DFT results

DFT (PBE) predicts that B1 ZnO (-3% biaxial strain in the (110) plane, other dimensions held) has an energy relative to the unstrained cell of 24.21 meV/atom and a mean in-plane stress, positive in tension of -13.19 GPa.
DFT (PBEsol) gives monoclinic YScTa2O8 (P2) (+1.6% biaxial strain in the (001) plane, other dimensions held) an energy relative to the unstrained cell of 6.095 meV/atom and a mean in-plane stress, positive in tension of 5.402 GPa.